Crystal & Symmetry & Theory & ΔH$_f$ [eV per atom] \\
\hline
MgZnGa & I4mm & SCAN+rVV10 & -0.05 \\